DFT results

1. ordered Ge$_{0.25}$Si$_{0.75}$ (space group No. 156), $\mathrm{Ge_{i}}$ (q = 0), 36-atom cell: PBEsol total spin moment per cell 0.002 Bohr magnetons, highest spin magnetic moment among all atomic sites 0.000 Bohr magnetons
2. ordered GaAs$_{0.5}$Sb$_{0.5}$ (space group No. 156), $\mathrm{As_{i}}$ (q = 0), 36-atom cell: PBE0 (remark: doubtful: the k-mesh, or the interpolation on it, may be too coarse) total spin moment per cell 1 Bohr magnetons, highest spin magnetic moment among all atomic sites 0.147 Bohr magnetons
3. ordered InSe$_{0.5}$S$_{0.5}$ (space group No. 187), $\mathrm{Sb_{Se}}$, 25% Sb: LDA (remark: doubtful) total spin moment per cell 0.296 Bohr magnetons, highest spin magnetic moment among all atomic sites 0.239 Bohr magnetons
4. Co2NiSi6 (space group P-3m1), Mn substituting for Co, 12.5% Mn: PBEsol (remark: doubtful) total spin moment per cell 0.130 Bohr magnetons, highest spin magnetic moment among all atomic sites 0.110 Bohr magnetons
5. hafnium germanate (space group No. 65), $\mathrm{V_{Hf}}$ (q = 0), under -0.8% of biaxial strain in the (010) plane (on the ordered crystal's own axes), 24-atom cell: PBEsol (remark: doubtful: the moment doesn't fit the electron count, so bands are partly filled on this k-mesh) total spin moment per cell 3.54 Bohr magnetons, highest spin magnetic moment among all atomic sites 0.467 Bohr magnetons
6. cristobalite-type boron orthophosphate, $\mathrm{Sn_{P}}$, 1 in 5: PBE total spin moment per cell 1 Bohr magnetons, highest spin magnetic moment among all atomic sites 0.135 Bohr magnetons
7. ordered Si$_{0.5}$Sn$_{0.5}$ (space group No. 156), $\mathrm{V_{Sn}}$ (q = 0) (site 1 of 3), 24-atom cell: SCAN (remark: doubtful) total spin moment per cell 0.462 Bohr magnetons, highest spin magnetic moment among all atomic sites 0.146 Bohr magnetons
8. γ-trigermanium tetranitride (space group No. 227), $\mathrm{C_{N}}$, 6.25% C: PBEsol (remark: doubtful) total spin moment per cell 0.499 Bohr magnetons, highest spin magnetic moment among all atomic sites 0.074 Bohr magnetons
9. BaGaBO$_3$H$_2$ (space group No. 176), $\mathrm{Ge_{B}}$, 25% Ge: LDA total spin moment per cell 1 Bohr magnetons, highest spin magnetic moment among all atomic sites 0.133 Bohr magnetons
10. ordered Mg$_{0.5}$Zn$_{0.5}$O (space group No. 166), $\mathrm{N_{O}}$ (next to 3 Mg and 3 Zn), 1 in 16: PBE (remark: doubtful) total spin moment per cell 1 Bohr magnetons
11. In$_4$P$_2$AsSb (space group No. 160), $\mathrm{V_{P}}$ (q = 0) (site 2 of 2), 32-atom cell: HSE06 (remark: doubtful) total spin moment per cell 0.245 Bohr magnetons, highest spin magnetic moment among all atomic sites 0.030 Bohr magnetons
12. K2Te (space group Fm-3m), I substituting for Te, 1 in 8: PBEsol+D3(BJ) (remark: doubtful) total spin moment per cell 0.245 Bohr magnetons, highest spin magnetic moment among all atomic sites 0.003 Bohr magnetons